Relaxed structures from a DFT study of these cases:
- a regular As-As bond with added NH near the interface of Al2O3 on As-terminated In0.5Ga0.5As(001)
- a regular As-As bond near the interface of Al2O3 on As-terminated In0.5Ga0.5As(001)

They can include metastable forms and reference structures, such as a clean host or a free molecule. Learned potentials proposed many of the starting structures, and made any amorphous part.

A periodic cell (Al58As56Ga24H5In24NO81, charge +1, net moment 1 μB), relaxed in r2SCAN:
249
Lattice="11.849 0 0 0 11.7451 0 -0.5169 -0.4714 31.2563" pbc="T T T"
As 0.918 0.692 0.238
As 4.133 4.679 0.21
As 7.97 2.065 0.269
As 8.121 7.713 0.268
As 10.637 4.775 0.399
H 5.243 5.695 0.432
As 0.657 6.448 0.51
As 3.473 9.307 0.636
As 9.61 9.668 0.648
In 11.799 2.709 1.574
In 5.797 8.683 1.556
Ga 2.647 11.416 1.605
In 5.724 2.886 1.684
Ga 8.531 11.711 1.752
Ga 2.619 5.666 1.912
Ga 9.004 5.884 1.853
In 11.693 8.558 1.887
As 4.111 1.244 3.001
As 10.092 1.333 3.12
As 7.39 4.361 3.107
As 4.192 7.141 3.179
As 7.266 10.12 3.212
As 1.424 4.056 3.301
As 1.4 10.074 3.301
As 10.142 7.222 3.506
Ga 8.692 2.773 4.57
In 5.66 11.607 4.63
Ga 2.86 2.655 4.661
In 5.722 5.656 4.679
Ga 2.813 8.581 4.666
In 11.593 11.552 4.661
In 11.724 5.584 4.769
Ga 8.664 8.681 4.755
As 1.445 1.212 6.11
As 7.335 1.292 6.068
As 4.191 4.124 6.145
As 7.317 7.139 6.145
As 4.134 10.09 6.132
As 10.036 4.158 6.151
As 1.47 7.115 6.155
As 10.058 10.098 6.19
In 5.781 2.694 7.633
In 11.697 2.694 7.559
Ga 2.818 5.621 7.563
Ga 8.694 5.667 7.598
In 5.739 8.62 7.585
In 11.684 8.577 7.604
Ga 2.771 11.512 7.621
Ga 8.682 11.572 7.566
As 10.091 1.231 9.018
As 1.439 4.177 9.021
As 4.182 7.083 9.012
As 7.348 10.082 9.035
As 4.164 1.226 9.095
As 7.354 4.193 9.095
As 10.071 7.115 9.084
As 1.428 10.034 9.1
Ga 2.794 2.739 10.502
Ga 8.759 2.689 10.472
In 11.671 5.595 10.506
In 5.725 5.653 10.548
Ga 2.837 8.515 10.476
Ga 8.688 8.616 10.513
In 11.648 11.517 10.527
In 5.768 11.488 10.551
As 1.404 1.295 11.941
As 1.494 7.021 11.928
As 7.419 1.231 11.96
As 10.115 4.078 11.98
As 4.147 4.174 12.046
As 7.323 7.136 11.994
As 4.21 9.938 11.967
As 10.04 10.072 12.013
Ga 2.811 11.501 13.229
Ga 8.698 5.579 13.31
In -0.113 8.533 13.265
In 5.838 2.693 13.404
Ga 8.733 -0.16 13.53
Ga 2.756 5.606 13.541
In -0.142 2.683 13.556
In 5.777 8.546 13.59
As 10.209 6.935 14.637
As 1.366 10.15 14.641
As 4.226 1.111 14.693
As 7.368 4.21 14.902
As 7.412 10.098 15.006
As 10.136 1.262 15.132
As 1.432 4.094 15.133
As 4.054 7.113 15.053
Ga 9.068 8.531 16.051
Ga 2.713 8.883 16.214
Ga 2.894 2.376 16.287
In 5.534 5.4 16.422
In 5.593 11.456 16.433
Ga 8.7 2.834 16.469
In 11.554 5.628 16.468
In -0.155 11.301 16.454
As 7.456 7.061 17.175
As 0.736 7.856 17.444
H 8.42 0.277 17.805
As 2.032 0.454 17.753
As 7.306 1.307 17.812
As 4.529 3.388 17.768
As 10.629 9.32 17.833
H 6.688 9.182 17.882
As 3.699 10.339 17.94
N 6.487 8.231 18.177
As 9.94 4.486 18.25
H 1.124 7.652 18.895
Al 2.977 4.016 19.403
O 1.372 4.713 19.734
O 9.639 -0.234 19.764
O 0.02 1.972 19.901
Al -0.184 3.769 19.858
Al 8.545 5.822 19.928
O 6.78 6.044 19.851
Al 6.794 7.979 19.966
Al 1.594 1.066 20.082
Al 7.464 1.818 20.243
O 6.877 9.752 20.273
O 4.576 0.435 20.353
O 8.711 7.582 20.415
Al 10.416 1.083 20.507
O 9.148 2.373 20.532
O 2.738 2.498 20.451
O 3.78 5.231 20.515
Al 8.339 10.737 20.558
Al 4.472 2.062 20.737
O 6.084 2.871 20.71
Al 5.678 10.972 20.83
Al 5.399 5.863 20.915
Al 2.088 5.895 21.025
O 7.191 0.269 21.074
O 5.36 7.63 21.138
O 1.167 -0.085 21.293
O 2.588 7.566 21.414
O 11.143 3.89 21.588
O 8.699 5.028 21.561
O 0.346 6.432 21.605
Al 9.824 8.289 21.668
O -0.319 8.945 21.848
O 9.118 9.914 21.908
Al 9.318 3.4 22.009
Al 4.048 8.428 22.063
O 4.696 10.135 22.094
O 10.532 0.79 22.287
O 6.195 5.21 22.41
Al 1.05 7.892 22.402
Al 0.65 10.445 22.382
O 4.341 2.766 22.459
Al 6.138 3.407 22.464
O 1.97 4.834 22.502
O 7.77 2.636 22.643
Al 0.16 5.032 22.638
Al 2.715 3.331 22.916
Al 7.899 5.961 22.911
O 9.282 7.204 22.997
O 1.951 9.437 23.026
Al 9.73 10.875 23.253
Al 11.401 1.913 23.356
O 1.235 2.504 23.362
O 5.869 0.824 23.732
O 10.081 3.066 23.675
O 4.066 7.773 23.749
Al 4.764 11.049 23.652
O 11.411 10.756 23.834
O 8.468 0.074 24.019
Al 7.468 1.532 24
O 1.197 7.365 24.109
O 3.522 0.585 24.177
O 7.073 7.133 24.216
O 6.069 3.22 24.305
O 11.433 5.213 24.329
O 8.285 4.911 24.379
O 6.123 10.099 24.416
Al 4.638 1.993 24.492
O 9.048 9.488 24.547
Al 8.798 7.761 24.632
Al 2.56 8.619 24.595
O 3.236 3.361 24.681
Al 5.381 7.242 24.792
Al 9.932 4.355 24.916
O 3.749 10.021 24.889
O -0.058 1.429 25.028
Al 7.717 10.508 24.999
Al 6.662 4.671 25.124
Al 1.486 2.411 25.274
O 5.109 5.541 25.297
Al 0.789 6.145 25.339
Al -0.149 -0.263 25.418
Al 3.006 -0.254 25.723
O 7.881 1.709 25.804
Al 3.606 4.682 25.869
O 1.345 10.772 25.949
O 2.447 5.936 25.953
O 9.564 6.997 25.962
Al 5.32 9.896 26.035
O 2.444 1.342 26.334
O 4.942 2.009 26.298
O 0.957 3.709 26.284
O 5.327 8.136 26.329
O 2.223 8.468 26.347
O 10.295 0.062 26.492
O 9.841 3.496 26.454
Al 9.517 1.702 26.602
O 7.116 10.291 26.632
Al 6.559 2.358 26.8
O 6.811 4.122 26.765
O 0.276 6.748 26.928
O 4.413 11.16 26.914
Al 10.559 7.587 27.268
O 11.135 9.283 27.28
Al 1.126 9.583 27.366
O 3.506 3.89 27.488
Al 2.127 7.008 27.504
Al 3.496 2.071 27.586
Al 1.099 3.685 28.019
Al 10.621 10.856 28.011
Al 5.204 7.646 28.059
Al 9.689 3.731 28.321
O 3.833 6.551 28.254
Al 7.697 10.035 28.293
O 9.378 1.954 28.373
Al 6.756 4.879 28.361
O 6.589 6.614 28.429
O 8.424 8.48 28.373
O 0.466 11.164 28.379
O 6.901 2.047 28.462
O 1.853 2.163 28.665
O 11.346 4.132 28.702
O 1.677 5.335 28.717
O 1.76 8.472 28.684
Al 4.752 11.248 28.682
O 8.462 4.939 28.769
O 4.701 9.185 28.791
O 9.052 11.134 28.753
O 4.458 1.367 28.937
O 10.337 6.783 28.858
Al 3.62 4.925 29.01
O 6.547 11.189 29.043
Al 8.44 6.878 29.115
Al 8.003 0.825 29.233
O 5.431 4.13 29.235
O 2.975 11.061 29.214
Al 1.549 0.478 29.379
Al -0.09 5.762 29.361
Al 3.058 9.293 29.601
Al 5.672 2.389 29.739
H 9.525 9.395 30.476

A periodic cell (Al58As56Ga24H5In24NO81, charge +2), relaxed in r2SCAN:
249
Lattice="11.849 0 0 0 11.7451 0 -0.5169 -0.4714 31.2563" pbc="T T T"
As 0.916 0.68 0.247
As 4.13 4.682 0.214
As 7.969 2.056 0.275
As 8.13 7.713 0.268
As 10.634 4.78 0.401
H 5.235 5.703 0.436
As 0.653 6.449 0.501
As 9.617 9.67 0.648
As 3.493 9.34 0.66
In 5.828 8.702 1.54
In 11.795 2.709 1.574
Ga 2.645 11.441 1.641
In 5.724 2.895 1.671
Ga 8.534 11.712 1.751
Ga 2.605 5.662 1.901
Ga 9.008 5.889 1.861
In 11.701 8.563 1.881
As 4.12 1.261 3.009
As 10.086 1.343 3.121
As 7.387 4.372 3.1
As 4.171 7.161 3.15
As 7.272 10.127 3.221
As 1.419 4.058 3.3
As 1.391 10.082 3.311
As 10.149 7.232 3.506
Ga 8.687 2.786 4.572
In 5.66 11.612 4.631
Ga 2.861 2.668 4.662
In 5.724 5.683 4.661
Ga 2.809 8.588 4.669
In 11.587 11.569 4.666
In 11.724 5.59 4.767
Ga 8.671 8.688 4.756
As 1.446 1.225 6.111
As 7.333 1.302 6.065
As 4.189 4.152 6.131
As 7.319 7.148 6.143
As 4.131 10.098 6.13
As 10.033 4.17 6.15
As 1.467 7.121 6.155
As 10.056 10.11 6.192
In 5.78 2.716 7.619
In 11.699 2.709 7.558
Ga 2.82 5.635 7.565
Ga 8.693 5.673 7.603
In 5.742 8.633 7.581
In 11.681 8.587 7.6
Ga 2.77 11.521 7.62
Ga 8.68 11.586 7.565
As 10.09 1.245 9.014
As 1.44 4.192 9.021
As 4.186 7.095 9.006
As 7.348 10.097 9.033
As 4.162 1.248 9.082
As 7.35 4.2 9.094
As 10.071 7.127 9.083
As 1.425 10.042 9.095
Ga 2.793 2.749 10.5
Ga 8.756 2.697 10.47
In 11.671 5.606 10.506
In 5.725 5.664 10.544
Ga 2.838 8.524 10.466
Ga 8.688 8.631 10.507
In 5.767 11.512 10.541
In 11.651 11.53 10.52
As 1.402 1.308 11.938
As 1.507 7.028 11.925
As 4.202 9.959 11.947
As 7.416 1.246 11.965
As 10.11 4.088 11.973
As 4.146 4.186 12.042
As 7.322 7.15 11.984
As 10.04 10.088 12.006
In -0.105 8.547 13.243
Ga 2.809 11.511 13.223
Ga 8.698 5.594 13.295
In 5.832 2.711 13.407
Ga 8.74 -0.147 13.53
In -0.149 2.694 13.549
Ga 2.758 5.606 13.545
In 5.773 8.571 13.559
As 10.226 6.937 14.61
As 1.361 10.161 14.631
As 4.228 1.114 14.685
As 7.368 4.238 14.9
As 4.064 7.146 15.044
As 7.395 10.111 14.993
As 10.13 1.279 15.131
As 1.428 4.099 15.127
Ga 9.073 8.535 15.998
Ga 2.705 8.899 16.209
Ga 2.885 2.374 16.272
In 5.503 5.393 16.417
In -0.166 11.308 16.44
In 5.591 11.47 16.444
Ga 8.685 2.846 16.471
In 11.558 5.639 16.464
As 7.462 7.068 17.129
As 0.727 7.87 17.44
As 2.019 0.457 17.742
As 4.521 3.385 17.747
H 8.422 0.289 17.807
As 7.304 1.315 17.82
As 10.606 9.321 17.811
H 6.787 9.196 17.881
As 3.687 10.35 17.938
As 9.92 4.513 18.243
N 6.564 8.243 18.155
H 1.101 7.671 18.895
Al 2.977 4.01 19.398
O 1.371 4.71 19.728
O 9.644 -0.236 19.759
O 6.786 6.043 19.833
O 0.011 1.981 19.887
Al -0.189 3.778 19.859
Al 8.548 5.812 19.958
Al 6.805 7.971 19.968
Al 1.581 1.068 20.072
Al 7.455 1.819 20.259
O 6.882 9.746 20.257
O 4.578 0.42 20.355
O 2.743 2.485 20.423
O 8.712 7.576 20.417
Al 10.413 1.086 20.505
O 9.143 2.377 20.527
O 3.781 5.225 20.504
Al 8.345 10.734 20.553
O 6.063 2.863 20.713
Al 4.459 2.04 20.763
Al 5.684 10.962 20.836
Al 5.401 5.855 20.903
Al 2.089 5.889 21.025
O 7.194 0.26 21.073
O 5.361 7.625 21.119
O 1.154 -0.084 21.282
O 2.591 7.559 21.413
O 11.137 3.894 21.586
O 8.693 5.021 21.576
O 0.347 6.428 21.603
Al 9.825 8.285 21.675
O -0.318 8.94 21.845
O 9.118 9.91 21.905
Al 9.315 3.391 22.014
Al 4.052 8.418 22.063
O 4.704 10.123 22.096
O 10.524 0.797 22.284
O 6.19 5.207 22.401
Al 1.052 7.889 22.402
Al 0.651 10.443 22.376
O 4.324 2.76 22.467
Al 6.127 3.405 22.467
O 1.968 4.829 22.5
O 7.76 2.628 22.635
Al 0.156 5.032 22.64
Al 2.709 3.335 22.945
Al 7.891 5.957 22.925
O 9.279 7.199 22.999
O 1.95 9.434 23.024
Al 9.727 10.873 23.251
Al 11.395 1.909 23.364
O 1.229 2.502 23.375
O 5.863 0.819 23.725
O 10.075 3.065 23.678
O 4.067 7.765 23.748
Al 4.762 11.041 23.655
O 11.409 10.757 23.827
O 8.465 0.071 24.016
Al 7.462 1.527 23.998
O 1.196 7.361 24.109
O 3.519 0.575 24.182
O 7.071 7.133 24.216
O 6.064 3.214 24.306
O 11.432 5.21 24.332
O 8.277 4.904 24.387
O 6.123 10.097 24.421
Al 4.634 1.982 24.498
O 9.048 9.486 24.546
Al 8.796 7.76 24.634
Al 2.559 8.614 24.596
O 3.235 3.355 24.696
Al 5.381 7.236 24.797
Al 9.928 4.354 24.92
O 3.748 10.012 24.891
O -0.069 1.422 25.037
Al 7.717 10.506 25.002
Al 6.658 4.658 25.135
Al 1.477 2.4 25.288
O 5.11 5.535 25.304
Al 0.786 6.144 25.342
Al -0.154 -0.274 25.417
Al 3.003 -0.266 25.728
O 7.879 1.703 25.802
Al 3.606 4.677 25.879
O 2.443 5.927 25.956
O 9.563 6.991 25.96
Al 5.32 9.89 26.039
O 1.34 10.761 25.95
O 2.44 1.33 26.341
O 4.942 1.993 26.302
O 0.951 3.697 26.296
O 5.328 8.13 26.334
O 2.221 8.459 26.351
O 10.29 0.049 26.494
O 9.838 3.49 26.456
Al 9.518 1.693 26.599
O 7.116 10.29 26.635
Al 6.559 2.343 26.804
O 6.805 4.108 26.774
O 0.273 6.738 26.936
O 4.406 11.145 26.923
Al 10.555 7.581 27.268
O 11.134 9.274 27.283
Al 1.123 9.572 27.369
O 3.508 3.879 27.493
Al 2.128 6.997 27.506
Al 3.495 2.06 27.589
Al 1.095 3.672 28.029
Al 10.62 10.848 28.013
Al 5.205 7.636 28.062
Al 9.687 3.723 28.318
O 3.833 6.54 28.256
Al 7.696 10.029 28.296
O 9.377 1.944 28.372
Al 6.753 4.866 28.369
O 6.588 6.601 28.436
O 8.419 8.472 28.372
O 0.466 11.153 28.386
O 6.901 2.035 28.466
O 1.853 2.151 28.674
O 11.342 4.123 28.71
O 1.677 5.324 28.721
O 1.76 8.459 28.69
Al 4.751 11.236 28.69
O 8.46 4.928 28.774
O 4.701 9.17 28.804
O 9.053 11.125 28.76
O 4.455 1.355 28.942
O 10.331 6.776 28.857
Al 3.619 4.914 29.012
Al 8.437 6.868 29.108
O 6.547 11.18 29.05
Al 8.006 0.816 29.233
O 5.429 4.117 29.246
O 2.976 11.046 29.23
Al -0.091 5.759 29.347
Al 1.55 0.466 29.384
Al 3.058 9.277 29.603
Al 5.67 2.376 29.738
H 9.522 9.399 30.474

A periodic cell (Al58As56Ga24H5In24NO81, charge +2), relaxed in r2SCAN:
249
Lattice="11.849 0 0 0 11.7451 0 -0.5169 -0.4714 31.2563" pbc="T T T"
As 0.91 0.682 0.231
As 4.127 4.675 0.216
As 7.968 2.06 0.282
As 8.11 7.703 0.267
As 10.616 4.755 0.401
H 5.235 5.688 0.457
As 0.634 6.429 0.516
As 3.454 9.291 0.63
As 9.594 9.657 0.659
In 5.779 8.673 1.55
In 11.782 2.69 1.571
Ga 2.63 11.399 1.602
In 5.706 2.872 1.686
Ga 8.514 11.696 1.759
Ga 2.598 5.651 1.913
Ga 8.987 5.869 1.855
In 11.673 8.539 1.893
As 4.09 1.229 3.005
As 10.074 1.318 3.127
As 7.37 4.346 3.115
As 4.17 7.131 3.18
As 7.242 10.101 3.218
As 1.402 4.039 3.303
As 1.381 10.058 3.304
As 10.12 7.205 3.515
Ga 8.669 2.753 4.572
In 5.634 11.587 4.63
Ga 2.834 2.636 4.662
In 5.692 5.64 4.675
Ga 2.789 8.563 4.667
In 11.569 11.53 4.662
In 11.698 5.559 4.771
Ga 8.631 8.657 4.758
As 1.415 1.194 6.118
As 7.308 1.271 6.076
As 4.162 4.109 6.148
As 4.106 10.072 6.14
As 10.011 4.133 6.162
As 1.444 7.093 6.159
As 7.289 7.109 6.16
As 10.018 10.084 6.191
In 5.75 2.678 7.627
In 11.665 2.666 7.571
Ga 2.79 5.599 7.566
Ga 8.659 5.624 7.609
In 11.63 8.544 7.579
In 5.714 8.604 7.585
Ga 2.737 11.491 7.62
Ga 8.651 11.557 7.577
As 1.408 4.155 9.031
As 4.163 7.059 9.016
As 4.133 1.215 9.094
As 10.051 1.213 9.052
As 7.331 4.133 9.129
As 10.029 7.085 9.084
As 1.358 10.011 9.075
As 7.32 10.064 9.055
Ga 2.762 8.489 10.417
Ga 8.724 2.637 10.546
Ga 2.768 2.719 10.502
In 5.718 5.629 10.546
In 11.612 5.551 10.497
Ga 8.651 8.578 10.513
In 5.749 11.499 10.548
In 11.608 11.489 10.538
As 1.352 1.287 11.942
As 1.44 6.991 11.889
As 4.09 9.974 11.87
As 4.142 4.146 12.042
As 10.068 4.073 12.041
As 7.308 7.113 12.023
As 10.016 10.007 12.041
As 7.402 1.143 12.081
Ga 2.763 11.516 13.229
In -0.091 8.521 13.276
In 5.849 2.718 13.446
Ga 8.692 5.601 13.399
In 5.582 8.521 13.41
Ga 2.682 5.551 13.475
In -0.219 2.609 13.579
Ga 8.747 11.433 13.635
As 4.206 1.128 14.676
As 10.326 6.89 14.721
As 1.352 10.149 14.664
As 3.941 7.117 14.931
As 7.392 4.231 14.985
As 1.429 4.014 15.088
As 7.074 9.914 15.084
As 10.09 1.175 15.218
Ga 2.775 8.918 16.184
Ga 2.943 2.428 16.279
In 5.513 5.549 16.287
In 5.492 -0.224 16.478
In -0.138 5.557 16.511
In -0.103 11.288 16.522
Ga 8.693 2.819 16.554
As 7.216 7.874 16.605
Ga 9.58 8.223 16.56
As 1.005 7.746 17.506
As 4.586 3.522 17.705
H 8.357 0.242 17.839
As 2.046 0.52 17.75
As 7.269 1.302 17.86
As 3.655 10.377 17.97
N 6.423 8.473 18.129
H 6.425 9.486 18.099
As 9.965 4.527 18.242
As 11.039 9.271 18.159
H 1.567 7.503 18.892
Al 3.017 4.03 19.376
O 9.683 -0.221 19.739
O 1.406 4.717 19.724
O 6.838 6.088 19.687
O 0.035 2.007 19.895
Al -0.159 3.801 19.867
Al 8.589 5.839 19.939
Al 6.849 8.017 19.864
Al 1.601 1.095 20.076
Al 7.473 1.847 20.302
O 6.931 9.773 20.286
O 4.628 0.429 20.37
O 2.786 2.496 20.385
O 8.756 7.605 20.358
Al 10.439 1.107 20.502
O 9.17 2.399 20.518
O 3.822 5.253 20.472
Al 8.385 10.767 20.561
O 6.068 2.89 20.704
Al 4.478 2.046 20.78
Al 5.463 5.878 20.805
Al 5.736 10.981 20.871
Al 2.135 5.913 21.009
O 7.242 0.284 21.109
O 5.422 7.64 21.056
O 1.181 -0.063 21.28
O 2.642 7.583 21.408
O 8.714 5.051 21.55
O 11.161 3.929 21.588
O 0.39 6.457 21.577
Al 9.863 8.307 21.643
O -0.284 8.96 21.841
O 9.165 9.931 21.896
Al 9.341 3.421 22.005
Al 4.127 8.411 22.039
O 4.744 10.127 22.103
O 10.552 0.827 22.276
O 6.226 5.244 22.327
Al 1.095 7.916 22.387
Al 0.671 10.467 22.38
O 4.336 2.787 22.466
Al 6.138 3.448 22.453
O 2.002 4.856 22.486
O 7.772 2.654 22.603
Al 0.192 5.071 22.63
Al 7.906 5.987 22.906
Al 2.731 3.371 22.963
O 9.294 7.229 22.967
O 1.964 9.461 23.03
Al 9.744 10.875 23.264
Al 11.413 1.937 23.362
O 1.249 2.534 23.377
O 5.883 0.847 23.71
O 10.085 3.088 23.671
O 4.111 7.786 23.732
Al 4.782 11.057 23.658
O 11.428 10.784 23.827
O 8.486 0.096 24.009
Al 7.483 1.554 23.981
O 1.239 7.362 24.086
O 3.543 0.596 24.178
O 7.095 7.159 24.197
O 6.085 3.25 24.285
O -0.393 5.232 24.319
O 8.295 4.929 24.368
O 6.148 10.13 24.427
Al 4.657 2.006 24.494
O 9.065 9.512 24.537
Al 8.82 7.784 24.613
Al 2.59 8.632 24.581
O 3.262 3.383 24.701
Al 5.411 7.259 24.795
Al 9.95 4.382 24.914
O 3.772 10.031 24.889
O -0.053 1.449 25.035
Al 7.74 10.538 25.009
Al 6.688 4.675 25.141
Al 1.492 2.424 25.292
O 5.142 5.557 25.3
Al 0.816 6.162 25.332
Al -0.135 -0.248 25.418
Al 3.024 -0.244 25.724
O 7.893 1.727 25.791
Al 3.638 4.702 25.887
O 9.587 7.012 25.938
O 1.36 10.787 25.943
O 2.47 5.947 25.953
Al 5.343 9.912 26.043
O 2.462 1.354 26.335
O 4.965 2.02 26.294
O 0.967 3.724 26.295
O 5.35 8.151 26.33
O 2.237 8.479 26.332
O 9.853 3.515 26.448
O 10.302 0.07 26.487
Al 9.533 1.717 26.594
O 7.14 10.309 26.639
Al 6.579 2.357 26.81
O 6.826 4.122 26.776
O 0.294 6.761 26.917
O 4.427 11.171 26.918
Al 10.575 7.596 27.257
O 11.147 9.294 27.27
Al 1.139 9.593 27.354
O 3.529 3.901 27.497
Al 2.144 7.022 27.499
Al 3.51 2.082 27.59
Al 1.109 3.696 28.03
Al 10.635 10.866 28.008
Al 5.219 7.657 28.061
Al 9.701 3.742 28.32
O 3.847 6.56 28.253
Al 7.714 10.044 28.302
O 9.39 1.964 28.364
Al 6.767 4.885 28.372
O 6.602 6.62 28.426
O 8.436 8.487 28.374
O 0.481 11.175 28.37
O 6.917 2.054 28.472
O 1.867 2.172 28.668
O 11.357 4.141 28.711
O 1.688 5.347 28.721
O 1.774 8.484 28.672
Al 4.766 11.256 28.689
O 8.476 4.949 28.77
O 10.352 6.792 28.848
O 4.713 9.195 28.794
O 9.07 11.142 28.761
O 4.473 1.376 28.937
Al 3.632 4.937 29.019
O 6.562 11.197 29.049
Al 8.453 6.884 29.112
Al 8.019 0.831 29.24
O 2.99 11.071 29.223
O 5.445 4.139 29.252
Al 1.559 0.485 29.38
Al -0.078 5.773 29.361
Al 3.067 9.302 29.599
Al 5.683 2.395 29.747
H 9.511 9.396 30.49
